Computed values

Task: estimate the the Wannier-Mott model (on r2SCAN's masses and permittivity) result for LiCu₃O₂ (Ibam).
Answer: radius of the exciton by the Wannier-Mott model 19.9 Å and binding energy of the exciton by the Wannier-Mott model 0.048 eV

Q: What does the Wannier-Mott model (on r2SCAN's masses and permittivity) give for GaSe (P6̄m2)?
A: The radius of the exciton by the Wannier-Mott model is 22.1 Å and the binding energy of the exciton by the Wannier-Mott model is 0.057 eV.